r²SCAN predicts that triclinic Pt8Ba8Te8SeO47(01-1) (space group P1, no. 1) (remark: may be polar) has a surface formation energy of 0.95 J m⁻².